DFT results

crystal, case, method, remark, transferred electron density Δn (bottom layer → top layer) [×10¹² cm⁻²]
parallel-stacked bilayer H-MoTe₂ (AbA BcB), "vertical pressure Pz = 8 GPa, site labels in bottom-up order, uppercase anions", r²SCAN+rVV10, not checked against measurements, 5.26